{"compound": "Hf(NH₃)Br(a) → Hf(NH₃)(a) + Br(a) on HfN(100)-Hf/N", "method": "rev-vdW-DF2", "d_TS(Hf-Br), breaking bond [Å]": 3.59, "absolute value of the transition-state imaginary frequency, frozen slab [cm⁻¹]": 37, "Bader charge on the adsorbate in the transition state (net) [e]": -0.21, "E_ZPE(TS) − E_ZPE(IS) [eV]": 0.00}
{"compound": "HfSi(210) surface step from HfBr₄* + H* to HfBr₃* + HBr* (reaction on the Si-terminated slab, bulk cell b < c < a)", "method": "rev-vdW-DF2", "remark": "the saddle is only one stage's, and another may be higher; DFT didn't follow the whole path", "d_TS(Hf-Br), breaking bond [Å]": 2.57, "forming Br-H bond distance at the TS [Å]": 2.54, "absolute value of the transition-state imaginary frequency, frozen slab [cm⁻¹]": 139, "Bader charge on the adsorbate in the transition state (net) [e]": -0.20, "E_ZPE(TS) − E_ZPE(IS) [eV]": -0.01}